Formula & Symmetry & Case & Theory & Remark & Formation energy relative to that of off-center N on Si's site [eV] & ΔE$_{f}$ relative to the most stable N site (Pt-rich limit set by E$_{f}$ = 0 for a native defect) [eV] & ΔE$_{f}$ relative to the most stable N site (Si-rich limit set by E$_{f}$ = 0 for a native defect) [eV] & ΔE$_{f}$ relative to the most stable N site (midpoint chemical potentials) [eV] \\
\hline
Pt$_{2}$Si (diplatinum silicide) & I4/mmm & nearest-neighbor V$_{\mathrm{Si}}$–N$_{\mathrm{i}}$ pair, in a hole beside the vacant site & DFT-PBEsol & not checked against measurements & -0.33 & 0.00 & 4.38 & 2.06 \\